Calculated properties

Q: What does r2SCAN on a learned potential's paths give for V_Y migration in Mn5Si3-type Y5Si3 (path: the easiest)?
A: The diffusion barrier is 1.09 eV.

Task: estimate the r2SCAN+rVV10 with HSE06 band edges result for I vacancy in alpha-BeI2 (Ibam) (in equilibrium with the phases into which the crystal would decompose).
Answer: ΔEf(q = +1) with the Fermi energy at the VBM -0.39 eV, ΔEf(q = 0) with the Fermi energy at the VBM 2.02 eV and ΔEf(q = -1) with the Fermi energy at the VBM 5.39 eV

Task: estimate the r2SCAN with HSE06 band edges result for Si on As's site in KAsF6 (R-3m) (remark: further charges may be stable).
Answer: ZPL energy for electron capture by the 0 charge state 4.00 eV, dFC (electron capture, initial charge state 0) 2.63 eV, mean phonon energy Eph for capture of an electron by the 0 charge state 64 meV, lower-bound estimate of the Huang–Rhys parameter S for electron trapping in charge state 0 41.2, classical electron capture barrier ΔEb (initial charge 0) 0.18 eV and Eem (radiative e⁻ capture, initial charge 0) 1.38 eV

Q: What does hybrid DFT (HSE06) give for the V_Hf defect in baddeleyite-type hafnium oxide (remark: v_Hf(+1) can rearrange into a lower defect; the host may rearrange around v_Hf(+1); a lower state of v_Hf(+1) may be missing)?
A: The magnetic moment (q = +1) is 1 μ_B.